According to HSE06, phosphorus at the arsenic position (P<sub>As</sub>) in As1 Pt8 Sc2 (P4/mmm) (on 1 of 4 sublattice sites) has a density of electronic states g(E) within roughly 0.4 eV on either side of the Fermi level of 0.297 states/eV per atom.
At the r²SCAN level, F6 Na1 Pd1 Tl2 (I4/mmm) shows a density of electronic states g(E) within roughly 0.4 eV on either side of the Fermi level of 0.285 states/eV per atom.
At the optPBE-vdW level, a neutral lanthanum vacancy defect (Vac<sub>La</sub>) (next to 1 As, 2 Ge and 3 S) in As1 Ge1 La4 S2 (P2/m) (supercell of 32 atoms) shows a density of electronic states g(E) within roughly 0.4 eV on either side of the Fermi level of 0.354 states/eV per atom.
According to r²SCAN, titanium at the chromium position (Ti<sub>Cr</sub>) in Ag2 Cr1 Pd9 (P4/mmm) (on 1 of 4 sublattice sites) (remark: not the ground state) has a density of electronic states g(E) within roughly 0.4 eV on either side of the Fermi level of 0.975 states/eV per atom, a near-E<sub>F</sub> spin polarization of 4.25 % and a highest spin moment of any atom of 3.385 μB.
At the vdW-DF3-opt2 level, Ti8N3O (C2/m) shows a density of electronic states g(E) within roughly 0.4 eV on either side of the Fermi level of 0.768 states/eV per atom.
At the LDA level, indium at the silicon position (In<sub>Si</sub>) (site 2 of 3) in Ba1 Si6 (Cmcm) (on 1 of 36 sublattice sites) shows a density of electronic states g(E) within roughly 0.4 eV on either side of the Fermi level of 0.344 states/eV per atom.
According to HSE06, a neutral iron vacancy defect (Vac<sub>Fe</sub>) (site 3 of 6) in Co1 Fe6 Ni4 Pt1 (Cm) (supercell of 36 atoms) (remark: doubtful: the cells may be in different spin or electronic states, so their differences needn't come from the stated change) has a density of electronic states g(E) within roughly 0.4 eV on either side of the Fermi level of 0.340 states/eV per atom, a near-E<sub>F</sub> spin polarization of -36.05 %, a total magnetic moment per cell of 68.75 μB and a highest spin moment of any atom of 3.409 μB.
According to SOGGA, arsenic at the tin position (As<sub>Sn</sub>) in Cu1 Pd2 Sn1 (P4/mmm) (on 1 of 8 sublattice sites) has a density of electronic states g(E) within roughly 0.4 eV on either side of the Fermi level of 0.509 states/eV per atom.